Simulation summary

| compound | space group | system | functional | remark | computed band-gap energy [eV] | experiment |
|---|---|---|---|---|---|---|
| orthorhombic Ti2TaCo3 | Imma, orthorhombic | - | HSE | - | 0.00 | - |
| monoclinic Hg3Zn3S4Te2 | Cm, monoclinic | - | GGA-PBEsol | doubtful: the gap is so narrow that the bands may be crossed or inverted | 0.02 | - |
| monoclinic IrAsTe | P2_1/c, monoclinic | (001)-oriented surface, 9.3 Å thick film | HSE | - | 0.63 | - |
| rhombohedral BaSrPdAl | R3m, rhombohedral | - | HSE | - | 0.00 | - |
| orthorhombic Mg3HgTe2Se2 | Cmm2, orthorhombic | - | GGA-PBEsol | - | 1.01 | - |
| trigonal Ni2In3 | P-3m1, trigonal | (11-20)-oriented surface, 8.7 Å thick film | HSE | - | 0.00 | - |
| Cd2STe | Pmc21 | (010) surface, 15.0 Å film | HSE | - | 1.51 | - |
| monoclinic ordered Hf0.5Zr2.5C2 | C2/m, monoclinic | (100)-oriented surface, 6.9 Å thick film | r²SCAN | - | 0.00 | - |
| monoclinic Cu2HgGeSSe3 | Cm, monoclinic | (010)-oriented surface, 4.0 Å thick film | HSE | - | 1.96 | - |
| TaNiCu | P-6m2 | (11-20) surface, 10.3 Å film | HSE | - | 0.00 | - |
| hexagonal VIrGa | P-62m, hexagonal | (10-10)-oriented surface, 18.6 Å thick film | HSE | - | 0.00 | - |
| rock salt yttrium monoselenide | Fm-3m, cubic | (001)-oriented surface, 14.2 Å thick film | r²SCAN+rVV10 | - | 0.00 | bulk YSe (Fm-3m): band gap = 0 eV (a metal, no gap) |
| Hf4ZrFe5 | P4/mmm | - | TM | - | 0.00 | - |
| monoclinic K2PdCdHgCl8 | Cm, monoclinic | - | evGW0@r²SCAN | - | 4.65 | - |
| trigonal InZnVF6 | P312, trigonal | - | PBEsol+U | doubtful: the run may have ended in a false, metastable or unconverged electronic or spin state | 0.00 | - |
| orthorhombic CdHg2STe2 | Imm2, orthorhombic | (100)-oriented surface, 11.2 Å thick film | rev-vdW-DF2 | - | 0.39 | - |
| RbKCaH4 | I4mm | (100) surface, 6.6 Å film | r²SCAN | - | 3.49 | - |
| monoclinic La3Co2Ge4 | C2/m, monoclinic | (010)-oriented surface, 6.2 Å thick film | HSE | - | 0.00 | - |
| tetragonal V2Se | P4/nmm, tetragonal | sheet, 3-layer stack | DFT-LDA | - | 0.00 | - |
| SrWO4 (strontium tungstate) | - | (010) film, slab thickness of about 12 Å, indexed in the ordered cell, O atoms nearest the surface replaced with Se | HISS | - | 2.41 | - |
| monoclinic TiCoNi2Si2 | P2_1/m, monoclinic | (001)-oriented surface, 13.9 Å thick film | GGA-PBEsol | - | 0.00 | - |
| hexagonal Sc6CuTe2 | P-62m, hexagonal | - | HISS | - | 0.00 | - |
| rhombohedral Au2AgZn4 | R-3m, rhombohedral | (0001)-oriented surface, 6.9 Å thick film | HSE12s | - | 0.00 | - |
| RbCuO2 | P21/m | - | SCAN0 | - | 4.09 | - |